Computed values

compound & symmetry & theory & remark & magnetization M [μB per atom] \\
\hline
Ti8Si & #164 & r²SCAN & - & 0.0 \\
MgMnScO4 & #10 & r2SCAN+U & - & 0.0 \\
ordered Sc0.2In0.8N & #160 & r²SCAN & - & 0.0 \\
Hf2SeBr2 & P63/mmc & r2SCAN+D4 & - & 0.0 \\
MgTiNb2 & #72 & r²SCAN & the magnetic order is undecided & 0.0 \\
BeCN2 & #185 & r²SCAN & - & 0.0 \\
TiCO3 & #12 & r2SCAN+U+rVV10 & - & 0.0 \\
MoNSeO7 & #4 & r2SCAN+rVV10 & - & 0.0 \\
YMg2PO6 & #148 & r2SCAN+rVV10 & - & 0.0 \\
KMn2AsTe & I4mm & r2SCAN+rVV10 & - & 0.0 \\
trigonal Se & - & r2SCAN+rVV10 & - & 0.0 \\
CoMn3O4 & #38 & r2SCAN+U & - & 0.0 \\
LiAlMo4O8 & #186 & r2SCAN+U & - & 0.0 \\
Dy3Mn2Si3 & #63 & r²SCAN & 4f moments left out & 0.0 \\
Ti4FeCoRh4Sn4 & P-42m & r²SCAN & - & 0.1 \\
CuHg3AlO5 & #1 & r2SCAN+rVV10 & - & 0.0 \\